Computed values

Compound	Space group	Functional	Average distance from the Ca site to its 6 nearest neighbors [Å]
CaZrP₂O₈	C2/m	hybrid DFT (HSE06)	2.460